Simulation summary

Q: What does LDA give for monoclinic IrHf2Si2 (space group C2/m)?
A: The density of states within about 0.2 eV of the Fermi level is 0.478 states/eV per atom.

Q: What does HSE06 give for tetragonal Al3W (space group I4/mmm)?
A: The energy of formation is -0.11 eV/atom.

Task: estimate the PET-OMat-S (machine-learned potential) result for tetragonal GaCdNi4Ti2 (space group P4/mmm) (on the lattice of Ti2Ni4InGa).
Answer: lowest optical phonon at the zone centre (negative if imaginary) 64.65 cm⁻¹

Q: What does HSE06 give for cubic CuPdPtFe (space group F-43m)?
A: The calculated band gap is 0.00 eV.

Task: estimate the PBEsol result for hexagonal ordered Li2PdGa0.5Al0.5 (space group P-6m2).
Answer: volume 15.7 Å³/atom

Task: estimate the PET-OMat-S (machine-learned potential) result for monoclinic Ga6InN4Sb3 (space group Cm).
Answer: energy of formation 0.00 eV/atom

Task: estimate the PET-OMAD-S (machine-learned potential) result for triclinic Si6CSn4Ge (space group P1).
Answer: volume 22.1 Å³/atom

Q: What does LDA give for orthorhombic ordered Ba0.25Ca0.75Se (space group Imma) (remark: doubtful: it includes the strain energy of another functional's geometry)?
A: The energy of formation is -2.01 eV/atom.